Task: estimate the transition-state theory on r²SCAN+rVV10 result for the reaction O-HfCl3* + MeNH2 → O-HfCl2(NHMe)* + HCl (co-reactant's ligand exchange; following O-H* + HfCl4 → O-HfCl3* + HCl; the grafted Hf is bonded to one O and one OH of the surface) on α-cristobalite SiO₂(101) surface with a single-silanol density of 4.9 nm⁻² (surface cell area 1.63 nm²) (remark: this method missed its lab check on barriers; a lower path may exist; the products lie above the transition state; the saddle may be that of another motion).
Answer: log rate (base 10, s⁻¹ per free site) with the gas at 1 Torr as the initial state, at 300 °C -2.8, log rate (base 10, s⁻¹ per free site) with the gas at 1 Torr as the initial state, at 400 °C -1.9, log₁₀ of the first-order rate constant for reaction from the adsorbed state, in s⁻¹, at 100 °C -11.0, log₁₀ of the first-order rate constant for reaction from the adsorbed state, in s⁻¹, at 200 °C -5.6, log₁₀ of the first-order rate constant for reaction from the adsorbed state, in s⁻¹, at 300 °C -2.0 and log₁₀ of the first-order rate constant for reaction from the adsorbed state, in s⁻¹, at 400 °C 0.5

Task: estimate the transition-state theory on r²SCAN+rVV10 result for the reaction SiH3Cl(g) → SiH3* + Cl* (dissociative adsorption) at two top atoms that surface each other across a trough (bare Si and bare Si) on H-covered Si(110) surface, apart from the reacting sites (surface cell area 1.25 nm²) (remark: this method missed its lab check on barriers).
Answer: log rate (base 10, s⁻¹ per free site) with the gas at 1 Torr as the initial state, at 400 °C 0.9, log rate (base 10, s⁻¹ per free site) with the gas at 1 Torr as the initial state, at 600 °C 1.4, log rate (base 10, s⁻¹ per free site) with the gas at 1 Torr as the initial state, at 800 °C 1.8, log rate (base 10, s⁻¹ per free site) with the gas at 1 Torr as the initial state, at 1000 °C 2.0, log₁₀ of the first-order rate constant for reaction from the adsorbed state, in s⁻¹, at 400 °C 9.1 and log₁₀ of the first-order rate constant for reaction from the adsorbed state, in s⁻¹, at 600 °C 9.8

Q: What does transition-state theory on ωB97M-V//r²SCAN+rVV10 with a CCSD(T) cluster correction give for the etch step (*Ge)2Ge(OH)2 + H2O(g) → (*Ge)Ge(OH)3 + *GeH (H2O breaking the Ge-Ge back bond; once the site has reacted with 1 H2O) on Si₀.₅Ge₀.₅(100)-(2×1) with one H per dimer atom (surface unit cell of 1.22 nm²) (remark: r2SCAN+rVV10 missed its lab check on barriers; one random arrangement of the alloy)?
A: The lg(r/s⁻¹) per free surface site at 25 °C, starting from the gas at a pressure of 1 Torr is -18.6, the lg(r/s⁻¹) per free surface site at 250 °C, starting from the gas at a pressure of 1 Torr is -9.5, the lg(r/s⁻¹) per free surface site at 600 °C, starting from the gas at a pressure of 1 Torr is -4.6, the log10 of the first-order rate constant in s⁻¹ for reaction of the adsorbed reactant at 25 °C is -14.6, the log10 of the first-order rate constant in s⁻¹ for reaction of the adsorbed reactant at 250 °C is -2.8 and the log10 of the first-order rate constant in s⁻¹ for reaction of the adsorbed reactant at 600 °C is 3.5.